Calculated properties

Ni6VMg in P4/mmm by DFT-r2SCAN → interband ε_2 at 3 eV 14, interband ε_2 at 5 eV 5.4
AlZnAgCu in P4mm by DFT-r2SCAN → interband ε_2 at 0.5 eV 42, interband ε_2 at 0.75 eV 33, interband ε_2 at 1 eV 12, interband ε_2 at 1.25 eV 17, interband ε_2 at 1.5 eV 27, interband ε_2 at 2 eV 26
Ir2Rh4Zr2B in I4/mmm by DFT-r2SCAN → interband ε_2 at 0.5 eV 35, interband ε_2 at 0.75 eV 37, interband ε_2 at 1 eV 31, interband ε_2 at 1.25 eV 18, interband ε_2 at 1.5 eV 15, interband ε_2 at 2 eV 23
Mo3PtCuN in P213 by DFT-r2SCAN → interband ε_2 at 3 eV 22, interband ε_2 at 5 eV 11
Au2BaSi2 in Fddd by DFT-r2SCAN → interband ε_2 at 0.5 eV 55, interband ε_2 at 0.75 eV 41, interband ε_2 at 1 eV 28, interband ε_2 at 1.25 eV 17, interband ε_2 at 1.5 eV 16, interband ε_2 at 2 eV 14
CoRh4Pt in P4/mmm by DFT-r2SCAN → interband ε_2 at 0.5 eV 218, interband ε_2 at 0.75 eV 105, interband ε_2 at 1 eV 75, interband ε_2 at 1.25 eV 55, interband ε_2 at 1.5 eV 41, interband ε_2 at 2 eV 30
MgLa2CSb in P4/mmm by DFT-r2SCAN → interband ε_2 at 3 eV 10, interband ε_2 at 5 eV 9.0
TcWTi in Cmcm by DFT-r2SCAN → interband ε_2 at 3 eV 29, interband ε_2 at 5 eV 18
In3TeSe3 in R-3 by r²SCAN+rVV10 → interband ε_2 at 0.5 eV 27, interband ε_2 at 0.75 eV 24, interband ε_2 at 1 eV 9.4, interband ε_2 at 1.25 eV 4.3, interband ε_2 at 1.5 eV 5.7, interband ε_2 at 2 eV 6.5
NiAgZn2 in R-3m by DFT-r2SCAN → interband ε_2 at 0.5 eV 44, interband ε_2 at 0.75 eV 39, interband ε_2 at 1 eV 29, interband ε_2 at 1.25 eV 19, interband ε_2 at 1.5 eV 14, interband ε_2 at 2 eV 12
CeP in Fm-3m by r²SCAN+rVV10 → interband ε_2 at 3 eV 10, interband ε_2 at 5 eV 7.2
Ga4ZnRh3Sr2 in P-4m2 by DFT-r2SCAN → interband ε_2 at 0.5 eV 83, interband ε_2 at 0.75 eV 68, interband ε_2 at 1 eV 36, interband ε_2 at 1.25 eV 25, interband ε_2 at 1.5 eV 19, interband ε_2 at 2 eV 12
Hg3Au2Ca2 in Cmmm by DFT-r2SCAN → interband ε_2 at 3 eV 6.0, interband ε_2 at 5 eV 4.4
Ru5NbTi6 in Immm by DFT-r2SCAN → interband ε_2 at 0.5 eV 69, interband ε_2 at 0.75 eV 30, interband ε_2 at 1 eV 15, interband ε_2 at 1.25 eV 20, interband ε_2 at 1.5 eV 28, interband ε_2 at 2 eV 39
Sc4MgRhCu2 in R-3m by DFT-r2SCAN → interband ε_2 at 3 eV 9.3, interband ε_2 at 5 eV 8.6
La8Zn2Sn in C2/m by DFT-r2SCAN → interband ε_2 at 3 eV 9.8, interband ε_2 at 5 eV 5.2
FeNi2 in Cmcm by DFT-r2SCAN → interband ε_2 at 3 eV 16, interband ε_2 at 5 eV 4.8
NbTi3B4 in Amm2 by DFT-r2SCAN → interband ε_2 at 3 eV 17, interband ε_2 at 5 eV 9.9
LaMgAu2Ga2 in P-3m1 by DFT-r2SCAN → interband ε_2 at 3 eV 12, interband ε_2 at 5 eV 8.0
InZn4Ag in F-43m by DFT-r2SCAN → interband ε_2 at 3 eV 7.5, interband ε_2 at 5 eV 1.9
SnAlAu in P4/nmm by DFT-r2SCAN → interband ε_2 at 0.5 eV 41, interband ε_2 at 0.75 eV 48, interband ε_2 at 1 eV 38, interband ε_2 at 1.25 eV 38, interband ε_2 at 1.5 eV 35, interband ε_2 at 2 eV 28
ZrMg6Sc2 in P6/mmm by DFT-r2SCAN → interband ε_2 at 3 eV 4.9, interband ε_2 at 5 eV 7.1
CuFe5 in Cmmm by DFT-r2SCAN → interband ε_2 at 3 eV 14, interband ε_2 at 5 eV 6.0
Rh7Fe9 in Pm-3m by DFT-r2SCAN → interband ε_2 at 3 eV 21, interband ε_2 at 5 eV 6.7
GaZnIrMn in F-43m by DFT-r2SCAN → interband ε_2 at 0.5 eV 26, interband ε_2 at 0.75 eV 19, interband ε_2 at 1 eV 14, interband ε_2 at 1.25 eV 12, interband ε_2 at 1.5 eV 12, interband ε_2 at 2 eV 12
ZnPt2Mg2Si in Ibam by DFT-r2SCAN → interband ε_2 at 3 eV 6.9, interband ε_2 at 5 eV 5.9
YAuO in P4/nmm by DFT-r2SCAN → interband ε_2 at 3 eV 9.4, interband ε_2 at 5 eV 5.8
SrCaAuSn in F-43m by DFT-r2SCAN → interband ε_2 at 0.5 eV 59, interband ε_2 at 0.75 eV 13, interband ε_2 at 1 eV 7.3, interband ε_2 at 1.25 eV 12, interband ε_2 at 1.5 eV 23, interband ε_2 at 2 eV 12
Pd3Mg in I4/mmm by DFT-r2SCAN → interband ε_2 at 0.5 eV 65, interband ε_2 at 0.75 eV 50, interband ε_2 at 1 eV 36, interband ε_2 at 1.25 eV 27, interband ε_2 at 1.5 eV 21, interband ε_2 at 2 eV 23
LaYNi2 in Pmc21 by DFT-r2SCAN → interband ε_2 at 0.5 eV 83, interband ε_2 at 0.75 eV 48, interband ε_2 at 1 eV 35, interband ε_2 at 1.25 eV 31, interband ε_2 at 1.5 eV 26, interband ε_2 at 2 eV 21
Ni2AuSe4 in P-1 by DFT-r2SCAN → interband ε_2 at 0.5 eV 27, interband ε_2 at 0.75 eV 29, interband ε_2 at 1 eV 22, interband ε_2 at 1.25 eV 18, interband ε_2 at 1.5 eV 17, interband ε_2 at 2 eV 12
InRhCoHf in F-43m by DFT-r2SCAN → interband ε_2 at 0.5 eV 37, interband ε_2 at 0.75 eV 13, interband ε_2 at 1 eV 20, interband ε_2 at 1.25 eV 21, interband ε_2 at 1.5 eV 21, interband ε_2 at 2 eV 15